{"compound": "OsAl", "space_group": "Pm-3m", "system": "La solute, rich limits set by the pure elements or spontaneous vacancies, ignoring other compounds", "method": "optB86b-vdW on r²SCAN geometries", "remark": "the same calculation in r2SCAN missed its lab check; this route is in doubt", "equilibrium activation energy for diffusion by the Os vacancy mechanism, relative to its most stable site (Os-rich limit) [eV]": 3.81, "Q (V_Al mechanism, equilibrium, Os-rich, from the most stable site) [eV]": 5.56, "Q (V_Os mechanism, equilibrium, Al-rich, from the most stable site) [eV]": 3.08, "equilibrium activation energy for diffusion by the Al vacancy mechanism, relative to its most stable site (Al-rich limit) [eV]": 7.77}